DFT results

We ran r2SCAN-D4//ωB97X-D3(BJ) on gaseous NbCl4(NHtBu) (name: (tert-butylamido)tetrachloroniobium) (remark: not checked against measurements) and found that its vertical ionization energy is 9.38 eV, its vertical electron affinity is 2.00 eV, its adiabatic electron affinity is 2.58 eV and its anion vertical detachment energy is 2.79 eV.